{"compound": "indium zinc oxide (amorphous, 1 In per 1 Zn)", "system": "Zn atom (bonded to 4 O; 3.44 Å from the defect) at an O vacancy holding one H (charge -1; as H on metal; the missing O was bonded to 3 In; nearest metals In at 2.1 Å, In at 2.2 Å, In at 2.3 Å, Zn at 3.1 Å and Zn at 3.2 Å)", "method": "r2SCAN meta-GGA", "remark": "not checked against measurements; a learned potential made the glass; it may ionize in a larger cell; metals trap two of the electrons, and in HSE06 such forms are almost never as stable as charge +1; without the cell's charged background, about 0.2 eV higher per unit of positive charge; with the core hole its sign may differ", "Zn 1s binding energy shift without final-state effects, relative to the Zn average in the defect-free film [eV]": -0.07, "initial-state zinc 1s core-electron binding energy minus that of the same atom without the defect [eV]": -0.12}
{"compound": "indium zinc oxide (amorphous, 1 In per 3 Zn)", "system": "Zn atom (bonded to 5 O; to 4 O without the defect; 3.35 Å from the defect) at interstitial H (charge +1; as a hydroxyl; nearest metals Zn at 2.4 Å, Zn at 2.5 Å, Zn at 2.7 Å, In at 2.8 Å and Zn at 3.0 Å)", "method": "r2SCAN meta-GGA", "remark": "not checked against measurements; a learned potential made the glass; without the cell's charged background, about 0.2 eV higher per unit of positive charge; with the core hole its sign may differ", "Zn 1s binding energy shift without final-state effects, relative to the Zn average in the defect-free film [eV]": -0.17, "initial-state zinc 1s core-electron binding energy minus that of the same atom without the defect [eV]": 0.03}
{"compound": "amorphous In-Zn oxide (In:Zn = 1:2)", "system": "Zn atom (bonded to 4 O and 1 H; to 4 O without the defect; 2.00 Å from the defect) at interstitial H (charge -1; as H on metal; nearest metals In at 1.9 Å, Zn at 2.0 Å, In at 2.2 Å, In at 3.2 Å and In at 3.2 Å)", "method": "r2SCAN meta-GGA", "remark": "not checked against measurements; a learned potential made the glass; usually not the lowest form at this charge; without the cell's charged background, about 0.2 eV higher per unit of positive charge; with the core hole its sign may differ", "Zn 1s binding energy shift without final-state effects, relative to the Zn average in the defect-free film [eV]": 0.13, "initial-state zinc 1s core-electron binding energy minus that of the same atom without the defect [eV]": 0.02}
{"compound": "gallium zinc oxide (amorphous, 5 Ga per 1 Zn)", "system": "Zn atom (bonded to 4 O; 3.66 Å from the defect) at an O vacancy holding one H (charge -1; as H on metal; the missing O was bonded to 3 Ga and 1 Zn; nearest metals Ga at 1.6 Å, Ga at 1.7 Å, Ga at 2.3 Å, Zn at 2.6 Å and Ga at 3.4 Å)", "method": "r2SCAN meta-GGA", "remark": "not checked against measurements; a learned potential made the glass; metals trap two of the electrons; without the cell's charged background, about 0.2 eV higher per unit of positive charge; with the core hole its sign may differ", "Zn 1s binding energy shift without final-state effects, relative to the Zn average in the defect-free film [eV]": 0.17, "initial-state zinc 1s core-electron binding energy minus that of the same atom without the defect [eV]": 0.09}
{"compound": "amorphous InGaZnO_x (In/Ga/Zn molar ratio 2/1/2)", "system": "Zn atom (bonded to 4 O; 3.88 Å from the defect) at an O vacancy holding one H (charge -1; as H on metal; the missing O was bonded to 3 In and 1 Ga; nearest metals Ga at 1.8 Å, In at 2.2 Å, In at 2.4 Å, In at 2.5 Å and Ga at 3.4 Å)", "method": "r2SCAN meta-GGA", "remark": "not checked against measurements; a learned potential made the glass; it may ionize in a larger cell; metals trap two of the electrons, and in HSE06 such forms are almost never as stable as charge +1; without the cell's charged background, about 0.2 eV higher per unit of positive charge; with the core hole its sign may differ", "Zn 1s binding energy shift without final-state effects, relative to the Zn average in the defect-free film [eV]": 0.24, "initial-state zinc 1s core-electron binding energy minus that of the same atom without the defect [eV]": -0.10}
{"compound": "amorphous InGaZnO_x (In/Ga/Zn molar ratio 1/1/4)", "system": "Zn atom (with a share of the trapped electrons; neighbours O at 2.00, 2.01 and 2.03 Å; nearest metal Zn at 2.61 Å; 1.9 Å from the defect) at an O vacancy (charge 0; the missing O was bonded to 4 Zn; nearest metals Zn at 1.6 Å, Zn at 1.9 Å, Zn at 1.9 Å, Zn at 3.0 Å and In at 3.6 Å)", "method": "r2SCAN meta-GGA", "remark": "not checked against measurements; a learned potential made the glass; with the core hole its sign may differ", "Zn 1s binding energy shift without final-state effects, relative to the Zn average in the defect-free film [eV]": 0.63, "initial-state zinc 1s core-electron binding energy minus that of the same atom without the defect [eV]": 0.37}
{"compound": "gallium zinc oxide (amorphous, 1 Ga per 5 Zn)", "system": "Zn atom (bonded to 4 O; 3.51 Å from the defect) at interstitial H (charge +1; as a hydroxyl; nearest metals Zn at 2.4 Å, Zn at 2.4 Å, Zn at 2.5 Å, Zn at 2.6 Å and Zn at 2.8 Å)", "method": "r2SCAN meta-GGA", "remark": "not checked against measurements; a learned potential made the glass; includes a lasting rearrangement of the glass; without the cell's charged background, about 0.2 eV higher per unit of positive charge; with the core hole its sign may differ", "Zn 1s binding energy shift without final-state effects, relative to the Zn average in the defect-free film [eV]": 0.42, "initial-state zinc 1s core-electron binding energy minus that of the same atom without the defect [eV]": 0.00}
{"compound": "indium zinc oxide (amorphous, 2 In per 1 Zn)", "system": "Zn atom (bonded to 4 O; 3.29 Å from the defect) at interstitial H (charge +1; as a hydroxyl; nearest metals In at 2.6 Å, In at 2.7 Å, In at 3.0 Å, In at 3.1 Å and In at 3.1 Å)", "method": "r2SCAN meta-GGA", "remark": "not checked against measurements; a learned potential made the glass; includes a lasting rearrangement of the glass; without the cell's charged background, about 0.2 eV higher per unit of positive charge; with the core hole its sign may differ", "Zn 1s binding energy shift without final-state effects, relative to the Zn average in the defect-free film [eV]": 0.04, "initial-state zinc 1s core-electron binding energy minus that of the same atom without the defect [eV]": 0.03}
{"compound": "amorphous InGaZnO_x (In/Ga/Zn molar ratio 1/2/1)", "system": "Zn atom (bonded to 4 O; 2.95 Å from the defect) at interstitial H (charge -1; as H on metal; nearest metals Ga at 1.6 Å, Zn at 2.1 Å, In at 2.8 Å, Zn at 3.0 Å and Zn at 3.2 Å)", "method": "r2SCAN meta-GGA", "remark": "not checked against measurements; a learned potential made the glass; usually not the lowest form at this charge; without the cell's charged background, about 0.2 eV higher per unit of positive charge; with the core hole its sign may differ", "Zn 1s binding energy shift without final-state effects, relative to the Zn average in the defect-free film [eV]": -0.38, "initial-state zinc 1s core-electron binding energy minus that of the same atom without the defect [eV]": 0.08}
{"compound": "amorphous Ga-Zn oxide (Ga:Zn = 1:1)", "system": "Zn atom (bonded to 4 O; 2.92 Å from the defect) at interstitial H (charge -1; as H on metal; nearest metals Ga at 1.5 Å, Zn at 2.1 Å, Ga at 2.7 Å, Zn at 2.9 Å and Ga at 3.1 Å)", "method": "r2SCAN meta-GGA", "remark": "not checked against measurements; a learned potential made the glass; usually not the lowest form at this charge; without the cell's charged background, about 0.2 eV higher per unit of positive charge; with the core hole its sign may differ", "Zn 1s binding energy shift without final-state effects, relative to the Zn average in the defect-free film [eV]": -0.17, "initial-state zinc 1s core-electron binding energy minus that of the same atom without the defect [eV]": 0.12}
{"compound": "a-InGaZnO4 obtained at a quenching rate of 3 K ps⁻¹", "system": "Zn atom (bonded to 4 O; to 5 O without the defect; 2.64 Å from the defect) at an O vacancy (charge +2; the missing O was bonded to 2 In and 1 Ga; nearest metals Ga at 2.3 Å, In at 2.5 Å, Zn at 2.6 Å, In at 2.9 Å and Zn at 3.2 Å)", "method": "r2SCAN meta-GGA", "remark": "not checked against measurements; a learned potential made the glass; includes a lasting rearrangement of the glass; without the cell's charged background, about 0.2 eV higher per unit of positive charge; with the core hole its sign may differ", "Zn 1s binding energy shift without final-state effects, relative to the Zn average in the defect-free film [eV]": 0.14, "initial-state zinc 1s core-electron binding energy minus that of the same atom without the defect [eV]": 0.26}
{"compound": "amorphous InGaZnO_x (In/Ga/Zn molar ratio 1/1/2)", "system": "Zn atom (bonded to 4 O; 2.43 Å from the defect) at interstitial H (charge +1; as a hydroxyl; nearest metals Zn at 2.4 Å, In at 2.6 Å, In at 2.7 Å, Zn at 2.9 Å and Zn at 3.0 Å)", "method": "r2SCAN meta-GGA", "remark": "not checked against measurements; a learned potential made the glass; without the cell's charged background, about 0.2 eV higher per unit of positive charge; with the core hole its sign may differ", "Zn 1s binding energy shift without final-state effects, relative to the Zn average in the defect-free film [eV]": -0.12, "initial-state zinc 1s core-electron binding energy minus that of the same atom without the defect [eV]": 0.43}